DFT results

Crystal; Symmetry; Case; Theory; Remark; Result
ordered Ge1.5Si1.5N4; R-3m; uniaxially strained by +2.4% along [0001], zero transverse strain; PET-OMAD-S (machine-learned potential); -; "energy relative to the unstrained structure 9.820 meV atom⁻¹; uniaxial tensile stress (negative in compression) 14.19 GPa"
Mg3Cu5; C222; uniaxial [001] strain of +2%; EAM (force field); doubtful: it relaxed to a cell whose proportions differ from the given one's by over 8%; "energy relative to the unstrained structure 0.715 meV atom⁻¹; uniaxial tensile stress (negative in compression) 0.605 GPa"
orthorhombic tridymite (silicon(IV) oxide); C222_1; strained +1.12% in shear between [001] and [010]; MACE-MPA-0 (machine-learned potential); -; "energy relative to the unstrained structure 0.230 meV atom⁻¹; shear stress σs 0.415 GPa"
InBSb2; P-4m2; uniaxial [001] strain of +3%; r2SCAN meta-GGA; -; "energy relative to the unstrained structure 6.384 meV atom⁻¹; uniaxial tensile stress (negative in compression) 2.623 GPa"
Cr2Tl; I4/mmm; (001) plane strained biaxially by +3%, remaining dimensions unchanged; PET-MAD-S 1.6 (machine-learned potential); -; "energy relative to the unstrained structure 27.47 meV atom⁻¹; mean in-plane normal stress in the tension-positive convention 9.202 GPa"
ordered Sn0.5Ge0.25Si0.25O2; C2; biaxial ε∥ = +0.75%, (100) plane; DFT (PBEsol); -; "energy relative to the unstrained structure -0.011 meV atom⁻¹; mean in-plane normal stress in the tension-positive convention 0.225 GPa"
open-framework elemental silicon (Si24); -; biaxial ε∥ = +1.5%, (100) plane; spline MEAM (force field); -; "energy relative to the unstrained structure 6.556 meV atom⁻¹; mean in-plane normal stress in the tension-positive convention 3.119 GPa"
Tl3SbS3; R3m; +2.25% uniaxial strain along [11-20], other dimensions held; DFT (PBEsol); -; "energy relative to the unstrained structure 1.513 meV atom⁻¹; uniaxial tensile stress (negative in compression) 0.759 GPa"
Ta2NbN3; Pmc2_1; biaxial ε∥ = +1.5%, (100) plane; PET-OMat-S (machine-learned potential); -; "energy relative to the unstrained structure 9.890 meV atom⁻¹; mean in-plane normal stress in the tension-positive convention 8.931 GPa"
In6As3SbP2; P31m; uniaxial [0001] strain of -2%; GFN1-xTB (tight binding); -; "energy relative to the unstrained structure 2.639 meV atom⁻¹; uniaxial tensile stress (negative in compression) -1.451 GPa"
spinel dicobalt silicate; -; uniaxial [001] strain of -1%; MACE-MPA-0 (machine-learned potential); -; "energy relative to the unstrained structure 0.515 meV atom⁻¹; uniaxial tensile stress (negative in compression) -1.663 GPa"
Mg4Zn3O7; Imm2; biaxial ε∥ = +1%, (010) plane; rigid-ion Morse (force field); -; "energy relative to the unstrained structure 1.855 meV atom⁻¹; mean in-plane normal stress in the tension-positive convention 3.107 GPa"
TiTaNbCo9; P4mm; biaxial ε∥ = +0.8%, (100) plane; MACE-MPA-0 (machine-learned potential); -; "energy relative to the unstrained structure 1.317 meV atom⁻¹; mean in-plane normal stress in the tension-positive convention 2.164 GPa"
PdNi3Ge2Si2; Pm; (001) plane strained biaxially by +2%, remaining dimensions unchanged; PET-MAD-S 1.6 (machine-learned potential); -; "energy relative to the unstrained structure 10.45 meV atom⁻¹; mean in-plane normal stress in the tension-positive convention 6.064 GPa"
MnTi2SnO6; R3; biaxial ε∥ = +2%, (0001) plane; CHGNet 0.3.0 (machine-learned potential); -; "energy relative to the unstrained structure 6.510 meV atom⁻¹; mean in-plane normal stress in the tension-positive convention 4.029 GPa"
ordered In0.5Ga0.5Se0.75Te0.25; P3m1; biaxial ε∥ = -3%, (0001) plane; PBE+D3(BJ); -; "energy relative to the unstrained structure 14.53 meV atom⁻¹; mean in-plane normal stress in the tension-positive convention -2.821 GPa"
MnS2; Pnma; +1.6% biaxial strain in the (001) plane; PET-OMat-S (machine-learned potential); doubtful: it relaxed to a cell whose proportions differ from the given one's by over 8%; "energy relative to the unstrained structure 3.612 meV atom⁻¹; mean in-plane normal stress in the tension-positive convention 1.983 GPa"
CsAg2In2As3; P-4m2; (001) plane strained biaxially by +1.5%, remaining dimensions unchanged; SevenNet-0 (machine-learned potential); -; "energy relative to the unstrained structure 1.863 meV atom⁻¹; mean in-plane normal stress in the tension-positive convention 0.683 GPa"
hexagonal-diamond Ge; P63/mmc; +2.4% biaxial strain in the (10-10) plane; HSE06 hybrid DFT; doubtful: it includes the strain energy of another functional's geometry; energy relative to the unstrained structure 15.11 meV atom⁻¹
ordered ZnS0.5Se0.5; P3m1; biaxial ε∥ = +1.2%, (0001) plane; Stillinger-Weber (force field); -; "energy relative to the unstrained structure 2.524 meV atom⁻¹; mean in-plane normal stress in the tension-positive convention 1.564 GPa"
ordered BaZr0.5Ti0.5O3; P4/mmm; uniaxial [110] strain of +1%; DFT (PBE); -; "energy relative to the unstrained structure 0.971 meV atom⁻¹; uniaxial tensile stress (negative in compression) 2.377 GPa"
K2SeBr6 (potassium hexabromoselenate(IV)); Fm-3m; biaxial ε∥ = +1.5%, (001) plane; DFT (PBEsol); -; "energy relative to the unstrained structure 0.748 meV atom⁻¹; mean in-plane normal stress in the tension-positive convention 0.268 GPa"
In2GaNAs2; Imm2; biaxial ε∥ = +2.4%, (010) plane; PET-OMat-S (machine-learned potential); -; "energy relative to the unstrained structure 9.120 meV atom⁻¹; mean in-plane normal stress in the tension-positive convention 2.665 GPa"
2H-plumbous iodide; -; biaxial ε∥ = -0.75%, (0001) plane; r²SCAN+D3(BJ); -; "energy relative to the unstrained structure 0.432 meV atom⁻¹; mean in-plane normal stress in the tension-positive convention -0.218 GPa"
TaNbV2O10; Pm; +0.5% biaxial strain in the (100) plane; DFT (PBE); -; "energy relative to the unstrained structure 0.041 meV atom⁻¹; mean in-plane normal stress in the tension-positive convention 0.432 GPa"
Mo2SSe2Te; P3m1; +2.25% shear strain between [11-20] and [0001]; DFT-LDA; -; "energy relative to the unstrained structure 0.644 meV atom⁻¹; shear stress σs 0.461 GPa"
SnSi5C6; P3m1; uniaxially strained by -3% along [1-100], zero transverse strain; MACE-MPA-0 (machine-learned potential); -; "energy relative to the unstrained structure 12.92 meV atom⁻¹; uniaxial tensile stress (negative in compression) -12.21 GPa"
ordered LiTa0.5Nb0.5O3; C2; biaxial ε∥ = +1%, (100) plane; DFT (PBEsol); -; "energy relative to the unstrained structure 0.639 meV atom⁻¹; mean in-plane normal stress in the tension-positive convention 1.325 GPa"
4H-carborundum; -; uniaxial [1-100] strain of +0.8%; MACE-MPA-0 (machine-learned potential); -; "energy relative to the unstrained structure 0.866 meV atom⁻¹; uniaxial tensile stress (negative in compression) 3.294 GPa"
ordered HfS0.5Se1.5; P3m1; biaxial ε∥ = -1.5%, (0001) plane; optB88-vdW; -; "energy relative to the unstrained structure 5.229 meV atom⁻¹; mean in-plane normal stress in the tension-positive convention -2.309 GPa"
Mo4STe7; P3m1; -1.2% biaxial strain in the (0001) plane; rev-vdW-DF2; -; "energy relative to the unstrained structure 3.562 meV atom⁻¹; mean in-plane normal stress in the tension-positive convention -1.940 GPa"
ordered HfS1.5Se0.5; -; free-standing 2D crystal, uniaxial strain εyy = +0.75%, y in-plane and ⊥ shortest lattice vector; PET-OMat-S+D3(BJ) (machine-learned potential); -; "energy relative to the unstrained structure 0.487 meV atom⁻¹; 2D uniaxial stress σ (positive in tension) 0.542 N/m"